1. Ag₂Cs₂HfS₄ (space group C222), on the lattice of Cs2Na2HfS4: evGW@r²SCAN calculated E_g^dir 4.250 eV
2. In₅S₄Si (space group I4/m): DFT (PBEsol) DOS within ~0.2 eV of E_F 0.242 states/eV per atom
3. hexagonal Sb2Te (space group P-3m1), +3% shear strain between [11-20] and [1-100]: DFT-LDA DOS within ~0.2 eV of E_F 0.075 states/eV per atom
4. SrPbMgH6 (space group P3m1): LAK average electron effective mass 0.38 m_0